DFT results

At the DFT (LDA) level, hexagonal InAlO3 (P6_3/mmc) shows a calculated lowest direct band-gap energy E_dir of 2.715 eV. At the HSEsol level, monoclinic CaCdBr4 (C2/m) shows a calculated lowest direct band-gap energy E_dir of 4.145 eV. According to HSEsol, a 2D sheet of ordered PtZr0.5Ti0.5S4 (cell parameters taken from Hf2ZrTiS8) has a calculated lowest direct band-gap energy E_dir of 1.707 eV. According to DFT (PBE), rhombohedral ordered In0.5Ga0.5P0.5As0.5 (R3m) has a calculated lowest direct band-gap energy E_dir of 0.155 eV. According to DFT (PBEsol), orthorhombic ordered Mg0.75Zn0.25O (Cmmm) has a calculated lowest direct band-gap energy E_dir of 3.051 eV. At the GW (G₀W₀@PBE) level, monoclinic ordered Ge0.25Si0.75 (C2/m) (under 4 GPa pressure) shows a calculated lowest direct band-gap energy E_dir of 1.267 eV. According to GW (G₀W₀@PBEsol), NaAgCl2 (P4/mmm) has a calculated lowest direct band-gap energy E_dir of 5.219 eV. At the HSE06@PBE level, monoclinic MgSn5O6 (Pm) (under 7.5 GPa pressure) shows a calculated lowest direct band-gap energy E_dir of 1.395 eV. According to DFT (PBE), triclinic ordered In4Ge0.5Si0.5O8 (P-1) (under 2 GPa pressure) has a calculated lowest direct band-gap energy E_dir of 1.193 eV. At the HSE06@PBE level, orthorhombic CdZn2S3 (Imm2) (+1% equibiaxial strain in (100)) shows a calculated lowest direct band-gap energy E_dir of 2.453 eV. At the revPBE level, rhombohedral PbCdS2 (R3m) shows a calculated lowest direct band-gap energy E_dir of 1.946 eV. At the rSCAN level, AlTiNbO6 (P42nm) shows a calculated lowest direct band-gap energy E_dir of 2.347 eV.